{"compound": "Cs2RbGaSb2", "space_group": "Ibam", "method": "r2SCAN+rVV10", "Rb quadrupolar coupling magnitude [MHz]": 23.5, "highest-frequency Rb NQR line [MHz]": 12.2, "main component Vzz of the EFG tensor at Ga [×10²¹ V/m²]": -0.76, "gallium electric field gradient (EFG) asymmetry parameter": 0.59, "Ga quadrupolar coupling magnitude [MHz]": 3.16, "highest-frequency Ga NQR line [MHz]": 1.67}
{"compound": "TiNi9Sb2", "space_group": "P4/mmm", "method": "DFT (r2SCAN)", "volume-normalized absorption cross section of a small nanosphere in water (400–700 nm) [μm²/μm³]": 14, "volume-normalized absorption cross section of a small nanosphere in water (700–1350 nm) [μm²/μm³]": 3.1}
{"compound": "Co4InO8", "space_group": "C2/m", "method": "r2SCAN+U", "mean Bader effective charge QB of Co [e]": 1.55, "mean Bader effective charge QB of In [e]": 2.03, "mean Bader effective charge QB of O [e]": -1.03}
{"compound": "Br3Cs2FPd", "space_group": "No. 38", "method": "r2SCAN+rVV10", "Cs 5p orbital occupancy per atom": 6.0, "barycentre of the filled part of the Cs 5p band referenced to the valence band edge Ev [eV]": -6.97, "Pd 4d orbital occupancy per atom": 8.8, "barycentre of the filled part of the Pd 4d band referenced to the valence band edge Ev [eV]": -1.40, "Br 4p orbital occupancy per atom": 5.5, "barycentre of the filled part of the Br 4p band referenced to the valence band edge Ev [eV]": -1.78}
{"compound": "HfSZr", "space_group": "No. 12", "method": "DFT (r2SCAN)", "mean Bader effective charge QB of Hf [e]": 0.65, "mean Bader effective charge QB of Zr [e]": 0.88, "mean Bader effective charge QB of S [e]": -1.53}
{"compound": "glaserite-type K3NaO8Se2", "space_group": "No. 164", "method": "DFT (r2SCAN)", "main component Vzz of the EFG tensor at Na [×10²¹ V/m²]": -0.22, "sodium electric field gradient (EFG) asymmetry parameter": 0.00, "Na quadrupolar coupling magnitude [MHz]": 0.545, "highest-frequency Na NQR line [MHz]": 0.273, "main component Vzz of the EFG tensor at Se [×10²¹ V/m²]": -2.86, "selenium electric field gradient (EFG) asymmetry parameter": 0.00}
{"compound": "AuCa4Sn3", "space_group": "No. 123", "method": "DFT (r2SCAN)", "density of states at the Fermi level [per eV per atom]": 0.38}
{"compound": "BaNiSn", "space_group": "No. 62", "method": "DFT (r2SCAN)", "average volume per atom [Å3/atom]": 28.4}
{"compound": "Cu4Ga2Hf3", "space_group": "No. 189", "method": "DFT (r2SCAN)", "DOS(EF) (with SOC) [per eV per atom]": 0.41}
{"compound": "As2S5", "space_group": "C2/c", "method": "r2SCAN+rVV10", "average electron effective mass [m₀]": 1.20}
{"compound": "Ag10S11Si3", "space_group": "No. 2", "measured": "Ag10S11Si3 (triclinic): density 5.16 g/cm³ (experimental)", "method": "DFT (r2SCAN)", "energy above the convex hull [meV per atom]": 0.0, "atomization energy per atom [eV/atom]": 3.53, "crystallographic density Dx [g/cm^3]": 5.12}
{"compound": "Mn9S8", "space_group": "No. 225", "method": "DFT (r2SCAN)", "net magnetization [μB/atom]": 0.00}
{"compound": "BaCsF6In", "space_group": "No. 74", "method": "DFT (r2SCAN)", "non-SOC r2SCAN band gap [eV]": 5.35}
{"compound": "As3Ni12V", "space_group": "No. 123", "method": "DFT (r2SCAN)", "shortest Ni–Ni bond length [Å]": 2.46, "NN V–Ni separation [Å]": 2.46, "NN Ni–As separation [Å]": 2.50}
{"compound": "Cu4CoGe2S7", "space_group": "C2", "measured": "density 4.396 g/cm³ (monoclinic, from X-ray lattice parameters)", "method": "DFT (r2SCAN)", "G [GPa]": 38.0, "Young's modulus of elasticity [GPa]": 98.9, "Poisson's coefficient ν": 0.30, "crystallographic density Dx [g/cm^3]": 4.46, "bulk modulus B [GPa]": 83.3, "universal anisotropic index": 0.82}
{"compound": "L12 Rh3Th", "method": "DFT (r2SCAN)", "Th 6d orbital occupancy per atom": 2.7, "mean energy of the filled thorium 6d states measured from the Fermi level [eV]": -3.03, "Th 5f orbital occupancy per atom": 0.8, "mean energy of the filled thorium 5f states measured from the Fermi level [eV]": -2.02, "Rh 4d orbital occupancy per atom": 8.2, "mean energy of the filled rhodium 4d states measured from the Fermi level [eV]": -2.33}
{"compound": "BaInPtZn", "space_group": "No. 160", "method": "DFT (r2SCAN)", "formation energy [eV/atom]": -0.65}
{"compound": "HfIn2Pd5", "space_group": "No. 139", "method": "DFT (r2SCAN)", "average Bader volume of Hf [Å³]": 12.8, "average Bader volume of Pd [Å³]": 17.5, "average Bader volume of In [Å³]": 16.1}
{"compound": "Ag2Ba2CuF14Mg", "space_group": "No. 15", "method": "DFT (r2SCAN)", "bulk modulus B0 [GPa]": 63}
{"compound": "CaF5Sc", "space_group": "No. 71", "method": "DFT (r2SCAN)", "average volume per atom [Å3/atom]": 15.9}
{"compound": "C11H16N2O3", "space_group": "No. 2", "method": "r2SCAN+rVV10", "mh* along [1−10] [m₀]": 1.3}
{"compound": "AuHf2Pd3", "space_group": "No. 99", "method": "DFT (r2SCAN)", "R(450 nm) [%]": 42, "R(550 nm) [%]": 35, "R(633 nm) [%]": 33, "R(650 nm) [%]": 33}
{"compound": "Ga2La6NO", "space_group": "No. 225", "method": "r2SCAN+rVV10", "main component Vzz of the EFG tensor at La [×10²¹ V/m²]": -20.2, "lanthanum electric field gradient (EFG) asymmetry parameter": 0.00, "La quadrupolar coupling magnitude [MHz]": 100, "highest-frequency La NQR line [MHz]": 21.5, "main component Vzz of the EFG tensor at Ga [×10²¹ V/m²]": 0.00, "main component Vzz of the EFG tensor at O [×10²¹ V/m²]": 0.00}
{"compound": "MnNi9W2", "space_group": "No. 123", "method": "DFT (r2SCAN)", "formation energy [eV/atom]": -0.02}